Calculated properties

Formula; Space group; System; Functional; Remark; Result
monoclinic Sr₂WAgO₆ (strontium tungsten silver oxide); C2/m, monoclinic; -; DFT (r2SCAN); -; DOS near EF (about ±0.2 eV) 0.296 states/eV per atom
monoclinic C₄H₈CuN₂O₄; P2₁/c, monoclinic; -; MVS; -; total magnetic moment per atom 0.05 μB/atom
orthorhombic ScGaGe (scandium gallium germanide); Cmcm, orthorhombic; cell parameters taken from ScSiGe; DFT-PBEsol; -; bulk modulus B 101 GPa
ZnSnGePAs; P1; -2% biaxial strain in the (001) plane; HSE03+SOC; doubtful: the gap is so narrow that the bands may be crossed or inverted; calculated smallest direct gap 0.530 eV
tetragonal Rb₂NbO₃F; I4mm, tetragonal; -; vdW-DF2; -; directional harmonic mean hole mass ⟨1/mh*⟩⁻¹ 1.823 m₀
rhombohedral LaZnPO; R3̄m, rhombohedral; -; MACE-MPA-0 (machine-learned potential); without LO-TO splitting; top zone-centre optical mode 394 cm⁻¹
triclinic CH₃N₃O₂S; P1̄, triclinic; under 0.5 GPa pressure; RS-DDH; -; calculated band gap 7.49 eV
tetragonal Mg₃La₄Ge (magnesium lanthanum germanide); P4/mmm, tetragonal; -; PET-OMAD-S (machine-learned potential); without LO-TO splitting; top zone-centre optical mode 189 cm⁻¹